DFT results

With r2SCAN, we obtain for rhombohedral SrNiLiGa (R3m) a cell volume per atom of 21 Å³ per atom. With r2SCAN, we obtain for monoclinic K2CoF2Br2 (C2/m) a cell volume per atom of 23 Å³ per atom. With PBEsol+D3(BJ), we obtain for GaAl3P2Bi2 (R3m) a cell volume per atom of 25 Å³ per atom. Calculations on LiTiRhPb (F-43m) with PET-OMAD-S+D3(BJ) (machine-learned potential) yield a cell volume per atom of 15 Å³ per atom.